Computed values

r2SCAN run on amorphous InGaZnO4 (cooled at 3 K/ps), O atom (bonded to 2 In and 1 Ga; to 1 In, 1 Ga and 1 Zn without the defect; 3.72 Å from the defect) at an O vacancy (charge 0; the missing O was bonded to 2 In and 1 Zn; nearest metals In at 1.8 Å, In at 1.9 Å, Zn at 2.0 Å, Ga at 3.0 Å and Zn at 3.4 Å) (remark: such values missed their lab check; a learned potential made the glass) finished: quadrupole coupling C_Q of ¹⁷O = 5.16 MHz, field-gradient asymmetry η = 0.41